First-principles data

H_i at the SiO₂/GaN interface for both polarities of GaN, 4.8 Å into the GaN from interface 2, the N face, (000-1), of GaN against SiO2, bonded to 1 N at charge +1, bonded to 3 Ga at charge -1, Fermi level at the VBM of GaN, against H2 molecules; r2SCAN meta-GGA (remark: one site in one model; not checked against measurements); formation energy (q = +1) -0.23 eV; formation energy (q = 0) 2.87 eV; formation energy (q = -1) 4.19 eV
adsorbed HCHO on Co(0001); rev-vdW-DF2; minimum bond length from adsorbed-species carbon to surface cobalt 2.05 Å; minimum bond length from adsorbed-species hydrogen to surface cobalt 1.79 Å; minimum bond length from adsorbed-species oxygen to surface cobalt 2.02 Å; longest C-H bond length in the adsorbate 1.16 Å; intramolecular C–O bond length of the adsorbed species 1.36 Å
wet-etch step in which HF and H₃O⁺ in water jointly break the Ge-O bond of the GeO₂ cluster model Ge(OH)₂F-OGe(OH)₃, 3 further explicit waters, etchant at 1 mol/L, its parts already together, associative path; r²SCAN-D4/SMD//B3LYP-D4 (remark: this method missed its lab check; the change with temperature is unreliable); decadic logarithm of the Eyring–Polanyi rate per bond in s⁻¹ at 80 °C with the pre-formed etchant complex at 1 mol dm⁻³ 7.7
Ru(0001) slab with an ordered (2×2) overlayer of O adatoms in threefold hcp positions (¼ monolayer), O atom (bonded to C, and to Ru of the surface) of intact adsorbed CO2, coverage 0.99 per nm²; r²SCAN+rVV10; bonded O–C distance 1.17 Å; O–Ru(surf) bond length 2.40 Å; vertical distance above the highest heavy atom of the adsorbate-free surface 1.2 Å